1. EuTl (Pm-3m): DFT-r2SCAN largest atomic moment 6.93 μB, magnetisation 0.00 T, size of the spin polarisation at Fermi level 0.0 %, lead of parallel spins over the best other order -11 meV per magnetic atom
2. Na3MnRhO3F2 (P3m1): r2SCAN+U largest atomic moment 3.93 μB, magnetisation 0.00 T, lead of parallel spins over the best other order -154 meV per magnetic atom
3. YbSbO4 (Cmmm): DFT-HSE06 largest atomic moment 0.98 μB, magnetisation 0.15 T
4. Zr3Ta5V16 (P3m1): DFT-r2SCAN (remark: the magnetic order is undecided) largest atomic moment 0.62 μB, magnetisation 0.01 T, size of the spin polarisation at Fermi level 5 %, lead of parallel spins over the best other order 0.0 meV per magnetic atom